Computed values

Task: estimate the r2SCAN+rVV10 result for the reaction TiBr4 → TiBr3* + Br* at a full inhibitor layer of butanethiol (bound by BuSH → C4H9S* + ½ H2; 5.6 per nm²), less one molecule per cell, on clean (100) surface of TiN (1.78 nm² supercell) (remark: an unconfirmed saddle; the inhibitors move aside, over an unknown barrier; the reference layer relaxed to a lower form).
Answer: shorter of the two Ti-Br distances involved in the reaction at the transition state 3.24 angstrom, larger reactive Ti-Br separation at the transition state 3.49 angstrom and r‡(Ti–N) for the reacting atoms 2.27 angstrom